Computed values

According to PET-MAD-S 1.6+D3(BJ) (machine-learned potential), neutral Al on the Ga site (Al_Ga) in GaAlSb₂ in R3m, No. 160 (28-atom supercell, elemental reference states) has a formation enthalpy of -0.01 eV.

According to revPBE, VCr₂Ta₃C₆ in P3, No. 143 has a formation energy from the elements of 0.02 eV per atom.

At the PBEsol level, the (010) surface of ZrCoH₃ (zirconium cobalt hydride) in Cmcm, No. 63 (15.4 Å thick film) shows an E_surf of 2.53 J/m².

According to PBE+D3(BJ), the BaSrBiCl (110) surface in P4/mmm, No. 123 (13.2 Å thick film) has an electron affinity of 2.82 eV.

At the r2SCAN level, Mg substituting for Al (next to 1 As and 3 P) in Al2PAs in R3m (1 in 14) shows a substitution energy E_sub of 1.09 eV.

According to PBE, zinc-blende ZnO has a polycrystalline longitudinal elastic wave velocity vl of 5.803 km/s, a transverse elastic wave velocity in the polycrystal of 2.725 km/s and an elastic Debye temperature θD of 395.4 K. In experiments on ZnO (P63mc), the longitudinal speed of sound is 6.4 km/s (300 K) and the transverse speed of sound is 3 km/s. In experiments on ZnO (wurtzite, P63mc), the Debye temperature is 416 K (extrapolated to 0 K).

At the PBE level, Si₂Te₃S in C2, No. 5 shows a conduction-band effective mass of 0.72 m_e.

At the SevenNet-0 (machine-learned potential) level, Janus PtSSe (remark: doubtful: it includes the strain energy of another functional's geometry) shows a formation energy from the elements of -0.31 eV per atom.